DFT results

compound  space group  system  functional  remark  result
the reaction MoNF4* → MoNF3* + F* on Mo/N-terminated β-Mo2N(001)  -  -  harmonic transition-state theory on optB88-vdW//rev-vdW-DF2  the same calculation in rev-vdW-DF2 missed its lab check on barriers; the barrier may be too low, as DFT didn't follow the whole path  log10(kf/s⁻¹) at 200 °C 9.9; log10(kf/s⁻¹) at 300 °C 10.4; log10(kf/s⁻¹) at 400 °C 10.8; 300 °C reverse rate constant per site at unit coverages, log10(k/s⁻¹) 5.4
Cl on the Cu site at the (112)[1-10] symmetric tilt grain boundary in θ-CuAl2  -  X_Cu substitutional at the GB, distance to GB plane 0.7 Å, one X atom per 0.83 nm²  DFT (r2SCAN)  not checked against measurements; the solute relaxes over 1 Å off that site  energy of the segregated solute minus that of the solute on a substitutional site in bulk CuAl2 -0.81 eV
ferroelectric orthorhombic (Pca2_1) ZrO2 with 3.12% uncompensated oxygen vacancies (per O site)  -  stress-free Zr32O62 supercell, uniform ferroelectric switching through the tetragonal phase  DFT (r2SCAN)  the same calculation in r2SCAN+rVV10 missed its lab check; real films switch at far lower fields  intrinsic coercive field for forward switching, from the steepest slope of the energy path 10.8 MV/cm; Ec,int from the path's maximum slope, backward direction 10.8 MV/cm
beta-trisilicon tetranitride  P63/m, no. 176  vacant N site neighboring a Ge-for-Si substitution (Va_{N}–Ge_{Si}), N sublattice position coordinated by 3 Si atoms, mean separation 1.73 Å, total spin magnetization 0 μB (charge state +3), 1 μB (charge state +2)  HISS  one charge is never the lowest (negative U); such values missed their lab check  relaxation energy in charge state +3, from the equilibrium geometry of charge state +2 1.73 eV; relaxation energy in charge state +2, from the equilibrium geometry of charge state +3 2.28 eV
monoclinic hafnium(IV) oxide  -  vacant O site neighboring a Sn-for-Hf substitution (Va_{O}–Sn_{Hf}), O sublattice position coordinated by 3 Hf atoms, mean separation 2.08 Å, total spin magnetization 1 μB (charge state +1), 0 μB (charge state 0)  DFT (r2SCAN)  one charge is never the lowest (negative U); the host also self-traps holes; such energies were too low in their lab check  vertical photoluminescence energy for hole capture at charge 0 0.72 eV; vertical hole photoionization energy of the defect in charge state +1 3.27 eV
the gas-phase dissociative electron attachment e⁻ + Al(vinyl)2 → Al(vinyl)⁻ + C2H3  -  -  r2SCAN-D4//ωB97X-D3(BJ)  not checked against measurements  thermochemical reaction threshold ΔE(0 K) 1.93 eV
the reaction SiHCl2* → SiHCl* + Cl* on Si-terminated IrSi(011) (axes b < a < c)  -  -  RPBE//rev-vdW-DF2  -  transition-state energy relative to the adsorbed reactant 0.12 eV
bcc Ta Σ19[-111](532) STGB  -  -  DFT (r2SCAN)  not checked against measurements; may depend on the cell's size  work of separation 4.70 J/m2
gas-phase dissociation Ge(NMe2)4 → Ge(NMe2)3 + NMe2  -  -  PBE0-D3(BJ)//ωB97X-D3(BJ)  not checked against measurements  bond dissociation energy at 0 K 2.90 eV
(0001)-oriented α-Al2O3 with a hydroxylated surface (15.3 bridging OH sites/nm²)  -  band of the bend of OH bonded to two Al (the 3rd highest in wavenumber of 5 such; 4 modes per cell) at the reacting site after the step O-H* + MoCl5 → O-MoCl4* + HCl, 1.4 nm² supercell  r2SCAN+rVV10  such values missed their lab check in r2SCAN+rVV10; the product may have lower forms  intensity-weighted average harmonic wavenumber 889 1/cm; harmonic wavenumber after deuteration (H → D) 656 1/cm
the Σ41 (910)[001] symmetric tilt grain boundary in fcc Al  -  -  DFT (r2SCAN)  not checked against measurements; may depend on the cell's size  W_sep referenced to bulk-cut surfaces after relaxation 1.64 J/m2
SrPdGe3  I4mm  r2SCAN structure  HSE06 + Boltzmann transport with a constant mean free path  the same calculation in r2SCAN missed its lab check; a component's sign depends on the scattering that is assumed  295 K ordinary Hall coeff. (low field, B along a, − for electrons, + for holes) -1.27 ×10⁻¹⁰ m³/C; low-field ordinary Hall coeff. (295 K, B ∥ c, n-type negative) 2.52 ×10⁻¹⁰ m³/C; ordinary Hall effect (OHE) coefficient averaged over orientations at 295 K (weak field, negative for electrons) -0.008 ×10⁻¹⁰ m³/C
reaction Ni(iPr-dad)2(g) + 4 SiH2I2(g) → NiSi2(s) + iPr-dad(g) + 2 SiI4(g) + CH3CHCH2(g) + CH2CCH2(g) + 2 HCN(g) + 6 H2(g)  -  iPr-dad: 1,4-diisopropyl-1,4-diazabutadiene  optB88-vdW//rev-vdW-DF2  this method missed its lab check, putting depositions too far uphill  reaction energy without zero-point or thermal corrections 5.29 eV; ΔG at 200 °C with each gas at 1 bar -0.97 eV; ΔG at 300 °C with each gas at 1 bar -2.08 eV; ΔG at 400 °C with each gas at 1 bar -3.20 eV
atomic H adsorbed on Si-terminated tetragonal MoSi2(112) precovered with 2.4 N(CH3)2 per nm²  -  1.24 nm² surface supercell  r2SCAN+rVV10//rev-vdW-DF2  the same calculation in rev-vdW-DF2 missed its lab check on clean surfaces  formation energy w.r.t. H2 gas -0.45 eV; adsorption energy relative to that on the clean surface (positive = destabilized) 0.18 eV
amorphous InGaZnO_x (In/Ga/Zn molar ratio 1/1/2)  -  Ga atom (neighbours O at 1.82, 1.85, 1.85 and 1.86 Å; nearest metal Ga at 3.06 Å; 2.46 Å from the defect) at interstitial H (charge 0; as H on metal; nearest metals Zn at 1.7 Å, Ga at 2.0 Å, Zn at 2.3 Å, Ga at 2.5 Å and Ga at 3.4 Å)  LAK on r2SCAN geometries  a learned potential made the glass; the structure isn't a minimum in HSE06; this form is never the stable one in HSE06  integrated s spin density within the atom's PAW sphere -0.002 electrons; atomic p spin population (PAW sphere) -0.004 electrons; net spin of d character in the atom's projector augmented-wave sphere -0.001 electrons
AlMe2Cl adsorbed on bare wurtzite ZnO(10-10)  -  associative (non-dissociative) adsorption at 0.75 nm⁻²  HSE06-D3//r2SCAN+rVV10  not checked against measurements; at best metastable, as a reacted form is lower in r2SCAN+rVV10  adsorption energy referenced to ½ [Me2AlCl]2 -2.28 eV